First-principles data

LDA on r2SCAN+rVV10 geometries gives a freestanding (100)-oriented nonpolar Pbcn ZrO₂ thin film with a thickness of 6 cation layers (indexed on a 5.0 × 5.6 × 5.2 Å cell, with 1 × (O replaced by NH) on each face per 29 Å² cell) (remark: not checked against measurements) a parent-crystal ΔE vs. bulk monoclinic (P21/c) of 198.1 meV per cation. r2SCAN+rVV10 predicts that an isolated slab with 5 metal-atom layers built from bulk Fm-3m HfO₂ in the (111) orientation (with 1 HF taken up on each face per 44 Å² cell) (remark: not checked against measurements) has a parent-crystal ΔE vs. bulk monoclinic (P21/c) of 203.1 meV per cation.